compound  symmetry  case  method  remark  result
Ba2SrTi3O9  Pm  -  PBEsol  doubtful  harmonic average of the effective mass of holes over crystal directions 1.233 m_0
YScZr6Cu4  I4mm  -  LDA  -  DOS near E_F (about ±0.4 eV) 0.903 states/eV per atom
Cr2Se3  P-31c  (0001) in-plane biaxial strain of +1%  PBEsol  -  net magnetic moment μ 1.20 μB/atom
NbPt2Al  Fm-3m  -  MS1  -  heat of formation -0.72 eV atom⁻¹